First-principles data

| crystal | space group | case | functional | remark | result |
|---|---|---|---|---|---|
| a-Ga2O3 | - | O atom (bonded to 3 Ga; 3.71 Å from the defect) at an O vacancy (charge 0; the missing O was bonded to 3 Ga; nearest metals Ga at 1.3 Å, Ga at 1.7 Å, Ga at 3.0 Å, Ga at 3.2 Å and Ga at 3.3 Å) | LAK on r2SCAN geometries | such values missed their lab check; a learned potential made the glass; includes a lasting rearrangement of the glass | quadrupole coupling C_Q of ¹⁷O 5.53 MHz |
| Pca2₁ ZrO2 with 3.12% Ca on cation sites, compensated by vacancies on 1.56% of O sites | - | (001) film with εxx = εyy = -2% in the film plane, one Zr31CaO63 SQS supercell, homogeneous reversal via space group Pbcm, O atoms traversing the cation planes | r2SCAN+rVV10 | not checked against measurements | switching barrier 119.2 meV per formula unit; energy of the reversed state relative to the start, with the dopants left in place -0.1 meV per formula unit; spontaneous polarization (half the charge switched along c) 63.9 μC/cm² |
| amorphous Si3N4 surface with 4.3 NH2 nm⁻² and 4.3 NH nm⁻² | - | reaction N-H* + Ru(PhEt)(Et-chd) → N-Ru(PhEt)(Et-chd·H)* (Ru(PhEt)(Et-chd) = (1-ethyl-1,4-cyclohexadiene)(ethylbenzene)ruthenium), simulation cell cross-section 1.16 nm² | HSE06-D3(BJ)//r2SCAN+rVV10 | not checked against measurements; its edge-sharing tetrahedra may be unusually reactive; one patch of a glass that a learned potential made; the path runs on past a lower product; the slab has a lower form | reaction energy (from the separated reactants to the adsorbed products) 0.69 eV |
| gas-phase reaction In(iPr-fmd)3 → In(iPr-fmd)2 + iPr-fmd | - | iPr-fmd: N,N'-diisopropylformamidinato | ωB97M-V//PBE0-D3(BJ) | not checked against measurements | bond dissociation enthalpy at 298 K 352.8 kJ/mol; Gibbs energy of reaction at 298 K and 1 bar 277 kJ/mol; Gibbs energy of reaction at 500 K and 1 bar 224 kJ/mol; Gibbs energy of reaction at 700 K and 1 bar 171 kJ/mol |
| low-density non-crystalline InGaZnO4 (mass density 5.24 g/cm³) | - | In atom (bonded to 5 O; 3.74 Å from the defect) at an O vacancy holding one H (charge -1; as H on metal; the missing O was bonded to 2 In, 1 Ga and 1 Zn; nearest metals Zn at 1.8 Å, Ga at 1.9 Å, In at 2.0 Å, In at 2.6 Å and In at 3.8 Å) | DFT (r2SCAN) | such values missed their lab check, which had only other elements; a learned potential made the glass; it may ionize in a larger cell; metals trap two of the electrons, and in HSE06 such forms are almost never as stable as charge +1 | quadrupole coupling C_Q of ¹¹⁵In 205 MHz; field-gradient asymmetry η 0.86 |
| amorphous In-Ga-Zn oxide (In:Ga:Zn = 3:1:1) | - | Zn atom (bonded to 4 O at 1.95 to 2.02 Å), defect-free, quenched sample 1 | DFT (r2SCAN) | such values missed their lab check; a learned potential made the glass | quadrupole coupling C_Q of ⁶⁷Zn -14.6 MHz; field-gradient asymmetry η 0.81 |
| (110)-oriented silicon with hydrogen surface termination outside the reaction site | - | gain peak (mostly the Si-H stretch of SiH bonded to three Si) in the infrared difference spectrum (after less before, reacting groups only, field normal to the surface, 20 cm-1 line width) of the step SiH2Cl* → SiH* + HCl(g) (at two bonded surface atoms (Si-SiH2Cl and Si-H)), supercell cross-section 1.3 nm² | r2SCAN+rVV10 | the product may have lower forms | harmonic wavenumber 2145 cm-1 |
| hydrogen-terminated germanium (111) with one Ge-H bond per top-layer atom | - | etch step (*Ge)3GeH + HBr(g) → (*Ge)3GeBr + H2(g) (HBr replacing H), supercell cross-section 1.25 nm² | r2SCAN+rVV10 | its k-points omit Γ, so the gap may be too wide | lowest unoccupied level of the slab (after the step, with any gaseous product gone, relative to vacuum) -3.49 eV |
| m-HfO2 | - | O_{i} center, N↑ − N↓ equivalent to 1 μB at q = -1 and 0 μB at q = -2 | HISS | one charge is never the lowest (negative U); the host also self-traps holes; such values missed their lab check | emission width at 0 K (hole capture at charge -2) 0.55 eV |
| bare Ru(0001) | - | reaction [C2F3O2]* + Ru(tmm)(CO)3 → [C2F3O2]Ru(tmm)(CO)2* + CO (Ru(tmm)(CO)3 = tricarbonyl(trimethylenemethane)ruthenium) at a full inhibitor layer of CF3COOH (bound by CF3COOH → C2O2F3* + ½ H2; 6.3 per nm²), less one molecule per cell,, 1.57 nm² cell | r2SCAN+rVV10 | not checked against measurements; a higher saddle may lie on the way; an unconfirmed saddle | transition-state energy (relative to the separated reactants) 2.38 eV; activation barrier (from the adsorbed state) 2.73 eV |
| polycrystalline fluorite CoSi2 interconnect line with a 1 nm nonconducting liner | - | trench twice as deep as wide, 295 K, diffuse walls, grain length three times the conductor's width | LAK + a Boltzmann-Landauer line model | not checked against measurements; some of the line model's inputs missed their lab checks; the grain boundaries' resistance may not be converged; a grain boundary is taken without spin, though a magnetic state lies lower; the grain boundaries' resistance may depend on the cell | resistance per length (12 nm wide trench) 1080 Ω/μm |
| Rh3Y2Ge | R-3m | - | DFT (r2SCAN) | - | lattice constant a (hexagonal axes) 5.570 Å; lattice constant c (hexagonal axes) 11.826 Å |
| AlHCp adsorbed on Al/Sc-terminated Al3Sc(111) | - | - | optB88-vdW//rev-vdW-DF2 | the same calculation in rev-vdW-DF2 missed its lab check | formation energy (against Al(s), CH4(g) and H2(g)) 4.57 eV |
| Cu | Fm-3m | relaxed [111] tensile loading at a fixed hydrostatic pressure of 8 GPa, with the pressurized crystal as the stress and strain reference | DFT (r2SCAN) | past the first instability in r2SCAN | true tensile stress (at 27.5% tensile strain) 31.3 GPa; true tensile stress (at 30% tensile strain) 30.6 GPa |
| gas-phase Br⁺ formation via e⁻ + PbBr → Pb + Br⁺ + 2e⁻ | - | - | PBE0-D3(BJ)//ωB97X-D3(BJ) | not checked against measurements; an atom's spin-orbit lowering may be too small | thermochemical threshold energy at 0 K 14.63 eV |
| interstitial oxygen just below the silicon-terminated (112) surface of tetragonal WSi2 | - | least strongly bound atom of the O adlayer (4.8 nm⁻², 4 per cell), lowest-energy site at a depth of up to 2.15 Å, other adatoms remaining on the surface | rev-vdW-DF2 | this method missed its lab check on pure metals | energy relative to O on the surface 2.33 eV |